Computed values

(100)-oriented Si₀.₅Ge₀.₅ with a 2×1 surface whose dimer atoms each carry one F, etch step (*Ge)(*Si)(*SiF)GeF + F2(g) → (*Ge)(*Si)GeF2 + *SiF2 (F2 breaking the Ge-Si dimer bond), bond cleavage at the Ge initially bound to F (1.75 Å), Si (2.40 Å), Si (2.47 Å) and Ge (2.44 Å), the broken bond being 2.47 Å long, 1.22 nm² cell by r2SCAN+rVV10 (remark: one random arrangement of the alloy) => product Ge-F bond length (new bond) 1.72 angstrom, product Si-F bond length (new bond) 1.59 angstrom